First-principles data

crystal & case & theory & remark & result \\
\hline
*AlO → *Al + *O on the mixed Al/Ru-terminated RuAl(110) surface & - & RPBE//rev-vdW-DF2 & this method puts whole depositions too far uphill & reaction energy for separately adsorbed reactants and products -0.06 eV \\
surface reaction cyclo[C(O)CCHCHCHCH](ads) → cyclo[C(O)CCCHCHCH](ads) + H(ads) on Ir(100) & - & r2SCAN+rVV10//rev-vdW-DF2 & not checked against measurements & reaction energy for separately adsorbed reactants and products -0.07 eV \\
bond scission of adsorbed AlH2(CH2CHCH2) that gives AlH2* and CH2CHCH2* on the Al-terminated (100) surface of NiAl & - & RPBE//rev-vdW-DF2 & this method puts whole depositions too far uphill & reaction energy for separately adsorbed reactants and products -0.57 eV \\
the reaction Rh(acac)(cod)* + O* → Rh(acac)* + cyclo[CH(O)CH2CH2CHCHCH2CH2CH]* on Rh(100) & acac: acetylacetonate, cod: 1,5-cyclooctadiene & r2SCAN+rVV10//rev-vdW-DF2 & this method puts whole depositions too far uphill & reaction energy for separately adsorbed reactants and products 0.24 eV \\
reaction Al(C2H5)(Cp)* → Al(Cp)* + C2H5* on Al-terminated Ni2Al3(10-11) & - & rev-vdW-DF2 & this method puts whole depositions too far uphill; an adsorbate's ring lies on the surface, and has nearly left its metal & reaction energy for separately adsorbed reactants and products -0.10 eV \\
reaction (MeCp)* → cyclo[C(CH2)CHCHCHCH]* + H* on Al-terminated D023-ZrAl3(110) & - & RPBE//rev-vdW-DF2 & not checked against measurements & reaction energy for separately adsorbed reactants and products 0.45 eV \\
reaction Cu(P(CH3)3)(Cp)* + H* → Cu(P(CH3)3)* + CpH* on Al/Cu-terminated η2-CuAl(001) (axes b < c < a) & - & RPBE//rev-vdW-DF2 & this method puts whole depositions too far uphill & reaction energy for separately adsorbed reactants and products -1.08 eV \\
otherwise clean Ge(111)-2×2 with adatoms & reaction Br* + H* → HBr(g) (recombinative desorption) at an adatom and the nearest rest atom (Ge-Br and Ge-H), 1.66 nm² cell & RPBE//r2SCAN+rVV10 & not checked against measurements & ΔE to the non-interacting products (reaction energy) 1.15 eV \\
amorphous SiO2 containing 1.4 free OH per nm² & ligand transfer O* + Hhfac → O-H* + hfac*, which hands hfac to a top Si atom (originally bonded to 4 O), 1.45 nm² surface cell & r2SCAN+rVV10 & not checked against measurements; another Si also takes a fifth neighbour, which the equation doesn't show; one patch of a glass that a learned potential made; the site is in a strained three-membered ring; the surface is metastable, as it has a lower form & reaction energy from the separated reactants to the product, in the surface's lowest form found -1.59 eV \\
splitting of Hf(NH)I3* into HfI3* + NH* on the mixed hafnium/nitrogen-terminated HfN(100) surface & - & optB88-vdW//rev-vdW-DF2 & this method puts whole depositions too far uphill & reaction energy for separately adsorbed reactants and products 2.16 eV \\